Computed values

Within TASK, a stack of HfO2/SiO2 on Si(001) (model 2) (interface 4, the lower (001) face of Si against SiO2) (remark: one small model of the interface; the same calculation in HSE06 missed its lab check) is found to have a valence band offset (VBM of Si less that of amorphous SiO2) of 3.48 eV and a conduction band offset (CBM of amorphous SiO2 less that of Si) of 4.01 eV.